Calculations on a (010)-oriented surface of MoAl2 (space group Cmmm) (12.1 Å film) with DFT-LDA (remark: doubtful: it includes the strain energy of another functional's geometry) yield a surface energy of 2.2 J/m2.
Calculations on the (010) surface of MoGe2 (space group Pnma) (5.2 Å film) with GGA-PBEsol (remark: doubtful: it includes the strain energy of another functional's geometry) yield a surface energy of 1.9 J/m2.
With GGA-PBE, we obtain for a (110)-oriented surface of half-Heusler TiNiSi (5.9 Å film) a surface energy of 2.4 J/m2.
Calculations on the (010) surface of AuCuSn2 (space group Imm2) (10.7 Å film) with PET-OMat-S (machine-learned potential) yield a surface energy of 0.9 J/m2.
Calculations on the (001) surface of FeCo5 (space group P2/m) (6.0 Å film) with PET-OMat-S (machine-learned potential) yield a surface energy of 2.1 J/m2.
Calculations on a (001)-oriented surface of TiSi2-type TiGe2 (13.2 Å film) with GGA-PBE yield a surface energy of 1.5 J/m2.
With GGA-PBE, we obtain for a (101)-oriented surface of CuO (space group P42/mmc) (7.7 Å film) a surface energy of 0.6 J/m2.
Calculations on a (100)-oriented surface of Ga3SbS4 (space group I4/mmm) (13.7 Å film) with GGA-PBE yield a surface energy of 0.1 J/m2.
Calculations on the (11-20) surface of ScInN2 (space group P3m1) (7.1 Å film) with r²SCAN yield a surface energy of 1.6 J/m2.
Calculations on the (0001) surface of δ-Pd2Al3 (space group P-3m1) (20.9 Å film) with GGA-PBEsol (remark: doubtful: it includes the strain energy of another functional's geometry) yield a surface energy of 1.6 J/m2.
With PET-OMat-S (machine-learned potential), we obtain for a (001)-oriented surface of TiAu4 (space group I4/m) (4.0 Å film) a surface energy of 1.2 J/m2.
Calculations on a (100)-oriented surface of beta-InGaO3 (6.4 Å film) with SevenNet-0 (machine-learned potential) yield a surface energy of 0.4 J/m2.
With GGA-PBEsol, we obtain for a (100)-oriented surface of PdAg2 (space group C2/m) (9.2 Å film) a surface energy of 1.2 J/m2.
With GGA-PBE, we obtain for a (10-10)-oriented surface of SnO2 (space group P3121) (10.6 Å film) (remark: doubtful: it includes the strain energy of another functional's geometry) a surface energy of 0.2 J/m2.
With PBE+D3(BJ), we obtain for a (010)-oriented surface of GeSiC (space group Imm2) (3.4 Å film) a surface energy of 1.1 J/m2.
Calculations on a (0001)-oriented surface of Cu3Sn (space group P63/mmc) (6.5 Å film) with MACE-MPA-0 (machine-learned potential) yield a surface energy of 0.8 J/m2.
Experiment gives the (110) surface of ZnTe (F-43m) a surface energy of 0.56 J/m² ((110) face, fracture energy, fracture experiments). With GGA-PBEsol, we obtain for a (110)-oriented surface of ZnTe (space group F-43m) (8.7 Å film) (remark: doubtful: it includes the strain energy of another functional's geometry) a surface energy of 0.3 J/m2.
Calculations on a (001)-oriented surface of β-RuP4 (18.6 Å film) with GGA-PBE (remark: doubtful: it includes the strain energy of another functional's geometry) yield a surface energy of 1.4 J/m2.
Calculations on a (11-20)-oriented surface of GaBN2 (space group P3m1) (8.6 Å film) with PET-OMat-S (machine-learned potential) yield a surface energy of 0.4 J/m2.
With MACE-MPA-0 (machine-learned potential), we obtain for a (001)-oriented surface of MoGeSi (space group Cmcm) (4.6 Å film) a surface energy of 1.5 J/m2.
With MACE-MPA-0+D3(BJ) (machine-learned potential), we obtain for a (11-20)-oriented surface of CdSiN2 (space group R3m) (6.3 Å film) a surface energy of 0.9 J/m2.
With MACE-MPA-0 (machine-learned potential), we obtain for a (11-20)-oriented surface of BeZn2S3 (space group P3m1) (7.3 Å film) a surface energy of 0.4 J/m2.
Calculations on a (110)-oriented surface of Li2SiO3 (space group Cmc21) (4.6 Å film) with rigid-ion Morse (force field) yield a surface energy of 1.8 J/m2.
Measurements on Sn (I41/amd) find a mean surface energy of 0.685 J/m² (at the melting point). With GGA-PBE, we obtain for a (001)-oriented surface of white tin (Sn) (11.3 Å film) a surface energy of 0.4 J/m2.
With PET-MAD-S 1.6 (machine-learned potential), we obtain for a (010)-oriented surface of CaMgF4 (space group Cmmm) (7.1 Å film) a surface energy of 0.6 J/m2.
With PET-MAD-S 1.6 (machine-learned potential), we obtain for a (10-10)-oriented surface of SrMg2 Laves phase (11.1 Å film) a surface energy of 0.6 J/m2.
Calculations on the (110) surface of Fe3CoNi2 (space group Pmmm) (4.1 Å film) with GGA-PBE yield a surface energy of 2.1 J/m2.
Calculations on a (110)-oriented surface of WGeSi (space group I4mm) (9.2 Å film) with GGA-PBE (remark: doubtful: it includes the strain energy of another functional's geometry) yield a surface energy of 1.9 J/m2.
Calculations on a (010)-oriented surface of SnGeSiN4 (space group P21/m) (6.2 Å film) with GGA-PBE (remark: doubtful: it includes the strain energy of another functional's geometry) yield a surface energy of 1.7 J/m2.
With EAM (force field), we obtain for a (110)-oriented surface of CoNiCu (space group I4mm) (5.2 Å film) a surface energy of 1.8 J/m2.
With r²SCAN, we obtain for a (100)-oriented surface of WRuO4 (space group Cmmm) (6.8 Å film) (remark: doubtful: it includes the strain energy of another functional's geometry) a surface energy of 1.3 J/m2.
Measurements on Nb (Im-3m) find a mean surface energy of 2.1 J/m² (high temperature, printed temperature unit doubtful). Calculations on a (111)-oriented surface of bcc Nb (7.6 Å film) with GGA-PBEsol yield a surface energy of 2.7 J/m2.